binary-encounter-Bethe (BEB) theory on Hartree-Fock orbitals with an ωB97M-V threshold gives gaseous PH(NEt2)2 (name: bis(diethylamino)phosphine) (remark: not checked against measurements) a total ionization cross section at an incident electron energy of 50 eV of 27.4 Å², a total ionization cross section at an incident electron energy of 70 eV of 29.1 Å², a total ionization cross section at an incident electron energy of 100 eV of 28.4 Å², a total ionization cross section at an incident electron energy of 200 eV of 22.5 Å², a total ionization cross section at an incident electron energy of 500 eV of 13.2 Å² and a total ionization cross section at an incident electron energy of 1000 eV of 7.96 Å².
r²SCAN predicts that an O atom (bonded to 1 Ga and 2 Zn at 1.85 to 2.02 Å) in amorphous Ga-Zn-O with Ga:Zn = 2:1 (defect-free, melt-quenched sample 5) (remark: such values missed their lab check; a learned potential made the glass) has a ¹⁷O NMR quadrupolar coupling parameter C_Q of 6.41 MHz and an EFG tensor asymmetry of 0.43.
RPBE ΔSCF on r2SCAN+rVV10 geometries predicts that a Si atom (in C4H13N2Si; bonded to H and 2 N, and to Ti of the surface) of the adsorbed product of the step SiH(NMe2)3 → SiH(NMe2)2* + NMe2* on TiN(100) (clean surface) (adsorbed at a surface density of 0.86 × 10¹⁴ per cm²) (remark: its lab check passed, but had no case like this; the program warned about the relaxation's electronic state; the product may have lower forms; the hole is probably overscreened in this small cell) has a Si 2p3/2 core-level binding energy relative to EF (calibrated against one experimental peak) of 100.24 eV.
HSE06 on r2SCAN geometries gives a Ga atom (bonded to 4 O; 3.94 Å from the defect) at interstitial H (charge -1; as a hydroxyl; nearest metals In at 2.4 Å, Ga at 2.6 Å, In at 2.8 Å, Ga at 3.1 Å and Ga at 3.3 Å) in amorphous In-Ga-O with In:Ga = 1:1 (remark: such values missed their lab check; a learned potential made the glass; metals trap two of the electrons, and in HSE06 such forms are almost never as stable as charge +1) a NQCC C_Q for Ga-71 of 19.5 MHz.
CCSD(T)//ωB97X-D3(BJ) predicts that the gas-phase dissociative ionization e⁻ + AlMe3(py) → AlMe3⁺ + pyridine + 2 e⁻ (py: pyridine) (remark: not checked against measurements) has an Eth (thermochemical, 0 K) of 10.12 eV.
transition-state theory on r2SCAN+rVV10 predicts that the etch step *Ga + *AsH2 + HCl(g) → *Ga-Cl + AsH3(g) (HCl turning AsH2 into AsH3; once the site has reacted with 2 HCl) on uncovered GaAs (110) crystal face (1.35 nm² slab model) (remark: not checked against measurements; a lower path may exist; the products lie above the transition state) has a log10 of the elementary-step rate per free surface site in s⁻¹ from the gas at p = 1 Torr and T = 25 °C of 0.2, a log10 of the elementary-step rate per free surface site in s⁻¹ from the gas at p = 1 Torr and T = 250 °C of 1.4, a log10 of the elementary-step rate per free surface site in s⁻¹ from the gas at p = 1 Torr and T = 600 °C of 2.2, a base-10 logarithm of the first-order rate constant in s⁻¹ for reaction of the adsorbed reactant at 25 °C of 1.3, a base-10 logarithm of the first-order rate constant in s⁻¹ for reaction of the adsorbed reactant at 250 °C of 6.3 and a base-10 logarithm of the first-order rate constant in s⁻¹ for reaction of the adsorbed reactant at 600 °C of 9.0.
r2SCAN on HSE06 geometries predicts that Li on Al's site next to Sc on Al's site in wurtzite AlN [P63mc] (charge -1, spin 1/2, about Cs symmetry) has an integrated spin density summed over all Al sites of 0.01 electrons, an integrated spin density summed over all Li sites of 0.02 electrons, an integrated spin density summed over all N sites of 0.98 electrons and an integrated spin density summed over all Sc sites of 0.00 electrons.
r2SCAN+rVV10 gives a loss peak (mostly the O-H stretch of OH bonded to Si) in the infrared difference spectrum (after less before, reacting groups only, field normal to the surface, 20 cm-1 line width) of the step O-SiMe3* + Sn(NMe2)4 → O-Sn(NMe2)3* + SiMe3(NMe2) (earlier: SiMe3(NMe2) binds at O-H and loses NMe2 as HNMe2) on α-cristobalite SiO2(101) with 4.9 single silanols per nm² (1.6 nm² cell) (remark: such values missed their lab check in r2SCAN+rVV10; the product may have lower forms) an ω_harm of 3783 cm⁻¹.